Computed values

Crystal, Space group, System, Method, Average O 1s binding energy in the initial-state approximation [eV], Initial-state ΔEB of O 1s (max − min over sites) [eV]
trigonal Al₂FeAc₃O₉, P-3m1, element: O, "r2SCAN, initial state alone", 527.06, 0.12
monoclinic Ta₂Sc₃RbTe₂O₁₆, P2/c, element: O, "r2SCAN, initial state alone", 527.34, 1.92
magnesium aluminate spinel, -, element: O, "r2SCAN, initial state alone", 525.58, 0.00
Ca2CuAlO4, P4/mmm, element: O, "r2SCAN, initial state alone", 526.94, 0.92